Calculated properties

| crystal | space group | case | functional | remark | result | observed |
|---|---|---|---|---|---|---|
| SrCaSn2O6 | Pmn21 | - | HSE06 | - | computed largest energy gap near the Fermi level 3.883 eV; computed highest occupied to lowest unoccupied eigenvalue gap 3.883 eV | - |
| Pt3V | - | (001)-oriented slab, ~9 Å thick ({0001} of the parent hexagonal lattice), outermost Pt replaced by Rh | HSE06 | - | electron work function 5.12 eV | - |
| Ti2ZrGeO8 | Cmm2 | (100) slab, film thickness 9.7 Å | r2SCAN+rVV10 | - | conduction band minimum below the vacuum level 6.04 eV | - |
| ZnPd2Sr | C2/m | neutral vacancy on the strontium sublattice (VSr) (20-fold site), 36-atom supercell | r2SCAN+SOC | - | D(E) averaged from about 0.4 eV below to about 0.4 eV above E_F 0.312 states/eV per atom | - |
| Sn4Hg2Se2STe3 | Pm | - | HSE06 | - | computed band gap E_g 0.89 eV | - |
| ReCaBa2O6 | I4/m | (100) slab, film thickness 5.9 Å | r2SCAN | - | D(E) averaged from about 0.2 eV below to about 0.2 eV above E_F 0.482 states/eV per atom | - |
| MgCa4 | I4/m | - | rev-vdW-DF2 | doubtful: it includes the strain energy of another functional's geometry | enthalpy of formation -0.02 eV/atom | - |
| Ta2RhCo | Pmmm | - | optB88-vdW | - | D(E) averaged from about 0.4 eV below to about 0.4 eV above E_F 0.954 states/eV per atom | - |
| RhMgRbCl6 | P312 | - | DD-PBE0 | - | computed largest energy gap near the Fermi level 5.410 eV; computed highest occupied to lowest unoccupied eigenvalue gap 5.410 eV | - |
| Cr4FeMgO8 | Imm2 | - | r2SCAN | - | D(E) averaged from about 0.4 eV below to about 0.4 eV above E_F 0.069 states/eV per atom; spin polarization P close to the Fermi level -99.29 %; max. atomic spin moment m_s 3.365 Bohr magnetons | - |
| Al3CuAu2Hf3 | P-62m | (10-10) slab, film thickness 5.8 Å | LDA | - | electron work function 3.76 eV | - |
| In2Te3 | C2/m | - | r2SCAN+D3(BJ) | - | unit-cell parameter a 7.377 Å; b 4.277 Å; c-axis lattice parameter 10.10 Å; density 6.584 g/cm³; mean NN distance 2.928 Å; average bond length from In to its 6 closest atoms 3.012 Å | In2Te3 (β, sphalerite, F-43m): density 5.73 g/cm³ |
| SnGe8C | Cm | - | MACE-MPA-0 (machine-learned potential) | - | enthalpy of formation 0.23 eV/atom | - |
| MoSTe | Pnma | - | r2SCAN+D3(BJ) | - | unit-cell parameter a 13.91 Å; b 3.340 Å; c-axis lattice parameter 5.729 Å | - |
| Mo4S7Te | P3m1 | neutral vacancy on the molybdenum sublattice (VMo) (site 3 of 4), 36 atoms per supercell, pure elements as reference | r2SCAN+D3(BJ) | - | energy of formation 6.47 eV | - |
| Pd3CaSr2Sb4 | C222 | - | r2SCAN | - | D(E) averaged from about 0.4 eV below to about 0.4 eV above E_F 0.409 states/eV per atom | - |
| W2La2O9 | P-1 | lanthanum-site praseodymium (PrLa) (site 1 of 2), 1 out of 4 | PBEsol | doubtful | total spin moment m_s of the cell 2 Bohr magnetons; max. atomic spin moment m_s 1.901 Bohr magnetons | - |
| La2TaN3O | Immm | (100) surface, 5.9 Å film | PBEsol | - | IP 2.84 eV | - |
| FeCo3Pd3 | Imm2 | (010) surface, 5.3 Å film | r2SCAN | - | net magnetic moment μ 1.46 Bohr magnetons per atom | - |
| W2SiN | P2 | - | PBEsol | - | cell volume per atom 12.7 Å³ per atom | - |
| GaIn6As7 | P1 | arsenic-site germanium (GeAs) (site 3 of 4), 1 out of 14 | r2SCAN | - | unit-cell parameter a 6.054 Å; b 7.371 Å; c-axis lattice parameter 9.587 Å; ⟨d_NN⟩ (dopant site, 4-fold coordination) 2.602 Å; relative change in mean atomic volume 0.115 % | - |
| W3NbTa2 | C2/m | tantalum-site hafnium (HfTa) (site 2 of 3), 1 out of 12 | rMS-RPBEl | doubtful: it includes the strain energy of another functional's geometry | substitution energy E_sub 0.70 eV | - |
| Au11CuSi2 | Immm | intermediate defect pair | r2SCAN+SOC | - | D(E) averaged from about 0.4 eV below to about 0.4 eV above E_F 0.306 states/eV per atom | - |
| Au11PtSr | P-1 | gold-site palladium (PdAu) (next to 11 Au, 1 Pt and 1 Sr), 1 out of 22 | HSE06 | - | D(E) averaged from about 0.4 eV below to about 0.4 eV above E_F 0.253 states/eV per atom | - |